Au1 Ga2 Pd1 Sr1 (space group I-4m2)
functional: DFT-r2SCAN
imaginary part of the interband dielectric function at 0.5 eV: 95
imaginary part of the interband dielectric function at 0.75 eV: 33
imaginary part of the interband dielectric function at 1 eV: 29
imaginary part of the interband dielectric function at 1.25 eV: 27
imaginary part of the interband dielectric function at 1.5 eV: 19
imaginary part of the interband dielectric function at 2 eV: 12

La2FeB10 (space group Pbam)
functional: DFT-r2SCAN
mean atoms-in-molecules (AIM) basin volume for La: 18.7 Å³
mean atoms-in-molecules (AIM) basin volume for Fe: 10.9 Å³
mean atoms-in-molecules (AIM) basin volume for B: 8.8 Å³

O2 Pd1 Sr1 (space group Cmcm)
functional: DFT-r2SCAN
palladium 4d occupation number per atom: 8.6
VBM-referenced center of mass of the occupied Pd 4d partial DOS: -3.28 eV
oxygen 2p occupation number per atom: 5.1
VBM-referenced center of mass of the occupied O 2p partial DOS: -3.93 eV

Ag2 Cs1 Na1 Po2 (space group P-3m1)
functional: DFT-HSE06
computed band gap: 0.63 eV